Computed values

When the AlSb₀.₁₈₇₅As₀.₈₁₂₅/Ga₀.₁₂₅In₀.₈₇₅As heterojunction, (001) orientation, at the in-plane lattice constant of InP is calculated with HSE06 with spin–orbit coupling, the electron barrier from AlSb0.1875As0.8125 into Ga0.125In0.875As is -0.808 eV, the hole barrier from AlSb0.1875As0.8125 into Ga0.125In0.875As is -0.314 eV, the theoretical energy gap of AlSb0.1875As0.8125 is 1.491 eV and the theoretical energy gap of Ga0.125In0.875As is 0.369 eV. We ran r2SCAN+rVV10 on the interface between Al (001) and orthorhombic perovskite-structured LaScO₃ (100) (remark: this method failed its lab check) and found that its work of separation is 1.41 J/m2, its work of adhesion (limited to the metal's work of cohesion) is 1.41 J/m2 and its wetting angle θ is 80 deg. We ran r2SCAN+rVV10 on SiO₂ (110) [I4̄2d]/tetragonal TlAlF₄ (001) and found that its work of separation is 1.15 J/m2, its minimum interfacial distance is 1.70 angstrom and its interface dipole potential is 3.30 eV. When Mo(110) on B-ended VB2(0001) (aluminium diboride structure) is calculated with r2SCAN+rVV10, the interlayer distance at the interface is 1.70 angstrom. When hexagonal LaGa₂ (101̄2)/hexagonal SrIn₂P₂ (101̄0) is calculated with r2SCAN+rVV10, the minimum interfacial distance is 2.42 angstrom and the interface dipole potential is -0.35 eV. When the face-centered cubic Th (100)/cubic BaTe (100) interface is calculated with r2SCAN+rVV10 with HSE06 band edges (remark: this method failed a lab check: a barrier's change between two metals on one substrate), the φBn is 0.05 eV and the φBp is 2.00 eV. When the GaSb₀.₈₇₅P₀.₁₂₅/AlSb₀.₆₈₇₅As₀.₃₁₂₅ heterojunction, (110) orientation, at the in-plane lattice constant of InP is calculated with HSE06 with spin–orbit coupling, the electron barrier from GaSb0.875P0.125 into AlSb0.6875As0.3125 is 0.005 eV, the hole barrier from GaSb0.875P0.125 into AlSb0.6875As0.3125 is 0.546 eV, the theoretical energy gap of GaSb0.875P0.125 is 0.630 eV and the theoretical energy gap of AlSb0.6875As0.3125 is 1.180 eV. We ran r2SCAN on the interface between RuSb and AlGaN₂ (0001̄) and found that its specific interface energy γi is 2.14 J/m2. We ran r2SCAN+rVV10 on WC-type ZrTe (112̄0)/cubic CeO₂ (111) (remark: this method failed a lab check: work of separation) and found that its work of separation is 2.20 J/m2. When C2/m TaSb2(20-1) on R-3c Ga2O3(01-12) is calculated with r2SCAN+rVV10 (remark: this method failed a lab check: work of separation), the work of separation is 0.89 J/m2. We ran r2SCAN+rVV10 on Fd-3m Si(110) on Pbcn MgNb2O6(100) and found that its work of separation is 0.84 J/m2, its minimum interfacial distance is 1.73 angstrom and its interface dipole potential is 2.14 eV. We ran r2SCAN+rVV10 on hexagonal Ti (0001)/antifluorite Na₂Te (111) and found that its minimum interfacial distance is 2.99 angstrom and its interface dipole potential is 3.18 eV.